α-Al2O3 (R-3c, #167), Tc atom occupying an Al lattice site (TcAl), in its lowest form at each charge
functional: HSE06
remark: the supercell may bias an open shell's anisotropy; not checked against measurements
lowest principal value of the defect elastic dipole, q = +1, Fermi energy at the valence-band maximum (expansion positive): 8.6 eV
P2 (principal elastic dipole components ordered P1 ≤ P2 ≤ P3, positive = expansive), q = +1, EF = E_VBM: 8.6 eV
highest elastic dipole principal value for the defect with charge +1, Fermi level at the top of the valence band (expansion positive): 15.9 eV

MgO, B atom occupying a Mg lattice site next to a Li atom occupying a Mg lattice site (BMg–LiMg), in its lowest form at each charge
functional: HSEsol
remark: the supercell may bias an open shell's anisotropy; not checked against measurements
lowest principal value of the defect elastic dipole, q = -1, Fermi energy at the valence-band maximum (expansion positive): -3.3 eV
P2 (principal elastic dipole components ordered P1 ≤ P2 ≤ P3, positive = expansive), q = -1, EF = E_VBM: -1.3 eV
highest elastic dipole principal value for the defect with charge -1, Fermi level at the top of the valence band (expansion positive): 7.7 eV

cubic ZnS, S vacancy next to the Zn vacancy (VS–VZn), in its lowest form at each charge
functional: r2SCAN
remark: not checked against measurements
lowest principal elastic dipole moment at charge 0 (positive sign: defect expands the lattice): 0.1 eV
second-largest principal component of the elastic dipole tensor for charge state 0 (positive if the defect expands the lattice): 2.5 eV
elastic dipole tensor, max. principal value (q = 0, > 0 for expansion): 2.5 eV

sinoite (Si2N2O), Bi atom occupying a Si lattice site (BiSi), in its lowest form at each charge
functional: r2SCAN
remark: not checked against measurements
lowest principal value of the defect elastic dipole, q = +1, Fermi energy at the valence-band maximum (expansion positive): 4.9 eV
P2 (principal elastic dipole components ordered P1 ≤ P2 ≤ P3, positive = expansive), q = +1, EF = E_VBM: 7.5 eV
highest elastic dipole principal value for the defect with charge +1, Fermi level at the top of the valence band (expansion positive): 10.9 eV